MnFe₃PtPd (space group Pmm2) was studied in DFT-HSE06, where its electronic density of states near the Fermi level (within about 0.2 eV) equals 0.332 states/eV per atom, its degree of spin polarisation around E_F equals -40.86 % and its maximum spin magnetic moment on a single atom equals 3.979 μB.
TiNiAl₂(001) (space group Cmcm) (9.4-Å-thick slab) was studied in DFT-HSE06 (remark: doubtful: it includes the strain energy of another functional's geometry), where its surface energy σ equals 2.39 J m-2.
Within vdW-DF-cx, Ga13Si2Al5B5As25 (space group P1) (far pair) (remark: doubtful: it includes the strain energy of another functional's geometry) is found to have an E(pair) − E(isolated defects) of 0.242 eV.
Within r²SCAN+D3(BJ), Hf₂Br₅I (space group Amm2) is found to have a volume of 32.2 Å^3/atom.
Within r²SCAN+SOC, RbBiF₆(112̄0) (space group R3̄) (15.7-Å-thick slab) is found to have a surface energy σ of 0.12 J m-2.
Ti₅Pd(100) (space group Cmmm) (6.6-Å-thick slab) was studied in DFT-r2SCAN, where its calculated band gap E_g equals 0.00 eV.
A substitutional Na impurity in body-centered cubic Mo (1 of 32 replaced) was studied in BEEF-vdW (remark: doubtful), where its electronic density of states near the Fermi level (within about 0.4 eV) equals 0.625 states/eV per atom.
In₂GaAlTe₄(100) (space group I4̄2m) (16.6-Å-thick slab) was studied in HISS (remark: doubtful: the cells may differ in a second way, such as a distortion that only some of them made, so their differences needn't come from the stated change), where its ionisation energy equals 5.61 eV.